{"compound": "non-crystalline InGaZnO4", "system": "Zn atom (bonded to 4 O; 2.36 Å from the defect) at interstitial H (charge -1; as a hydroxyl; nearest metals Zn at 2.4 Å, Zn at 2.4 Å, Zn at 2.4 Å, Zn at 2.9 Å and Zn at 3.0 Å)", "method": "r2SCAN meta-GGA", "remark": "such values missed their lab check; a learned potential made the glass; metals trap two of the electrons, and in HSE06 such forms are almost never as stable as charge +1; includes a lasting rearrangement of the glass; the sign means little, as η is near 1", "⁶⁷Zn quadrupole coupling constant (C_Q) [MHz]": -19.9, "electric field gradient asymmetry parameter": 0.94}